Calculations on Mo substituting for Ge in rutile GeO2 (P42/mnm) (1 in 16) with SCAN+rVV10 (remark: doubtful: it includes the strain energy of another functional's geometry) yield a substitution energy of 0.15 eV.

Calculations on a (110) slab of MgNbCo2 (t ≈ 11 Å, outermost Mg atoms replaced with Ga) with LDA yield a net magnetic moment μ of 0.00 μ_B/atom.

Calculations on Ni9Ga3B2C (P-3m1) with HSE06 yield an E_f of -0.17 eV/atom.

With HSE06, we obtain for ordered Ga0.125Al0.875Sb (Pmm2) a crystallographic density D_x of 4.363 g cm⁻³, an average distance from each atom to its closest neighbor of 2.669 Å, a cell parameter a of 4.361 Å, a b of 8.723 Å, a lattice parameter c of 12.33 Å and a mean bond length at the Sb site for 4-fold coordination of 2.671 Å.

With MACE-MPA-0 (machine-learned potential), we obtain for Ti4CuBi2 (I4/mcm) an E_f of -0.19 eV/atom.

With r²SCAN+D3(BJ), we obtain for a substitutional Al impurity at the B site in bandylite (H4CuBO4Cl) (1 out of 4) a net spin magnetization integrated over the cell of 4 μB and a largest local spin magnetic moment μ_spin of 0.747 μB.

With HSE06, we obtain for SrScAs (I4/mmm) a calculated band gap of 0.00 eV.

With PBEsol, we obtain for HfTi4N4 (I4/m) an E_f of -1.77 eV/atom.

With r2SCAN, we obtain for the (110) surface of Ta3MoN4 (P2/m) (12.5 Å film) a surface energy per unit area of 2.33 J/m^2.

Calculations on La2Ag2SiSn(11-20) (P3m1) (7.0 Å thick film) with r2SCAN yield a workfunction of 3.82 eV.

Calculations on Cs3ReO4 (Imm2) with HSE06 yield a calculated max. energy gap near E_F of 2.989 eV and a calculated electronic gap between occupied and empty levels of 2.989 eV.

With WC, we obtain for Ti4Al3 (Cmmm) a D(E) averaged from about 0.4 eV below to about 0.4 eV above E_F of 0.699 states/eV per atom.

Calculations on InGaAl2N4 (P-42c) with PBE0 yield a calculated max. energy gap near E_F of 4.055 eV and a calculated electronic gap between occupied and empty levels of 4.055 eV.

With vdW-DF3-opt2, we obtain for CaNi3Al2 (P6/mmm) a D(E) averaged from about 0.4 eV below to about 0.4 eV above E_F of 0.447 states/eV per atom.

Calculations on Ba2ZnSn (Fm-3m) with MACE-MPA-0+D3(BJ) (machine-learned potential) yield an E_f of -0.46 eV/atom.

Calculations on a substitutional Fe impurity at the vanadium site in V3Co (Pm-3n) (1 out of 24) with r2SCAN (remark: doubtful: the average over energy may be far from the value at the Fermi level itself, and can even change the other way) yield a D(E) averaged from about 0.4 eV below to about 0.4 eV above E_F of 1.011 states/eV per atom.